First-principles data

non-crystalline SiO2, one Ne atom, at one cell's lowest site, centred 2.82 Å from the nearest atom of the undisturbed glass, closest contact Ne to O 2.84 Å
functional: PBE0-D3(BJ) on r²SCAN+rVV10 geometries
remark: not checked against measurements; a learned potential made the glass
E_sol (vs. free gas, < 0 if bound): -0.05 eV